orthorhombic SnGeSi₄ (Imm2)
functional: PET-OMat-S (machine-learned potential)
minimum optical phonon frequency ω_min at the Γ point (imaginary modes negative): 76.99 1/cm

trigonal NbSiC₂ (P3m1)
functional: PBE
minimum optical phonon frequency ω_min at the Γ point (imaginary modes negative): 147.2 1/cm

rhombohedral In₂TeSe (R3m)
functional: LDA
minimum optical phonon frequency ω_min at the Γ point (imaginary modes negative): 36.23 1/cm

tetragonal MoCrAl (I4mm)
functional: SevenNet-l3i5 (machine-learned potential)
minimum optical phonon frequency ω_min at the Γ point (imaginary modes negative): 163.6 1/cm

monoclinic Al₅PAs₃Sb (Cm)
functional: PET-OMAD-S (machine-learned potential)
minimum optical phonon frequency ω_min at the Γ point (imaginary modes negative): 62.17 1/cm

hexagonal HfMoN₂ (P6̄m2)
functional: PBEsol
minimum optical phonon frequency ω_min at the Γ point (imaginary modes negative): 94.10 1/cm

monoclinic Ga₃Al₂P₄As (Cm)
functional: MACE-MPA-0 (machine-learned potential)
minimum optical phonon frequency ω_min at the Γ point (imaginary modes negative): 80.45 1/cm

In2GaP2Sb (P3m1)
functional: PET-MAD-S 1.6 (machine-learned potential)
minimum optical phonon frequency ω_min at the Γ point (imaginary modes negative): 40.17 1/cm

monoclinic Mn₂Fe₂Co (Cm)
functional: MEAM (force field)
minimum optical phonon frequency ω_min at the Γ point (imaginary modes negative): 116.8 1/cm

TiSiO4 (Cmmm)
functional: MACE-MPA-0 (machine-learned potential)
minimum optical phonon frequency ω_min at the Γ point (imaginary modes negative): 174.6 1/cm

InGaSe2 (P-3m1)
functional: PET-OMat-S+D3(BJ) (machine-learned potential)
minimum optical phonon frequency ω_min at the Γ point (imaginary modes negative): 17.81 1/cm

tetragonal MoFeAl (I4mm)
functional: MACE-MPA-0 (machine-learned potential)
minimum optical phonon frequency ω_min at the Γ point (imaginary modes negative): 145.2 1/cm